{"formula": "BaN₁₄Si₈Zr₂", "sg": "P3m1, #156", "xc": "DFT (r2SCAN)", "D_calc [g/cm³]": 4.21, "signed distance to the hull of all other phases (positive above) [meV/atom]": 68, "crystal binding energy relative to isolated atoms [eV/atom]": 6.07}
{"formula": "As₂Ni₄Zr", "sg": "P4₂/mnm, #136", "xc": "DFT (r2SCAN)", "D_calc [g/cm³]": 8.58, "signed distance to the hull of all other phases (positive above) [meV/atom]": -14, "crystal binding energy relative to isolated atoms [eV/atom]": 4.86, "total density of states (TDOS) at EF [per eV per atom]": 0.74}
{"formula": "AgC₈N₁₆Na₁₅", "sg": "Cm, #8", "xc": "DFT (r2SCAN)", "D_calc [g/cm³]": 2.51, "signed distance to the hull of all other phases (positive above) [meV/atom]": 31, "crystal binding energy relative to isolated atoms [eV/atom]": 4.43}
{"formula": "CoTe₃", "sg": "R3̄, #148", "xc": "DFT (r2SCAN)", "D_calc [g/cm³]": 7.32, "signed distance to the hull of all other phases (positive above) [meV/atom]": 104, "crystal binding energy relative to isolated atoms [eV/atom]": 2.91, "total density of states (TDOS) at EF [per eV per atom]": 0.30}
{"formula": "CsNb₁₆Si₄Te₁₆", "sg": "P4/m, #83", "xc": "r2SCAN+rVV10", "D_calc [g/cm³]": 5.97, "signed distance to the hull of all other phases (positive above) [meV/atom]": 3, "crystal binding energy relative to isolated atoms [eV/atom]": 5.31, "total density of states (TDOS) at EF [per eV per atom]": 0.12}
{"formula": "GaPSZn", "sg": "R3m, #160", "xc": "DFT (r2SCAN)", "D_calc [g/cm³]": 4.12, "signed distance to the hull of all other phases (positive above) [meV/atom]": 25, "crystal binding energy relative to isolated atoms [eV/atom]": 3.39}
{"formula": "Be₄CdPoTe₄", "sg": "Imm2, #44", "xc": "r2SCAN+rVV10", "D_calc [g/cm³]": 5.77, "crystal binding energy relative to isolated atoms [eV/atom]": 3.31}
{"formula": "Mo₃Si₅", "sg": "P4/mmm, #123", "xc": "DFT (r2SCAN)", "D_calc [g/cm³]": 6.58, "signed distance to the hull of all other phases (positive above) [meV/atom]": 130, "crystal binding energy relative to isolated atoms [eV/atom]": 5.36, "total density of states (TDOS) at EF [per eV per atom]": 0.42}